Computed values

LAK on r²SCAN geometries predicts that an In atom (bonded to 6 O at 2.05 to 2.43 Å) (the higher in coupling of 2 such) in InGaZnO4 (amorphous, quench rate = 3 K/ps) (defect-free, melt-quenched sample 4) (remark: such values missed their lab check, which had only other elements; a learned potential made the glass) has a quadrupole coupling C_Q of ¹¹⁵In of 304 MHz.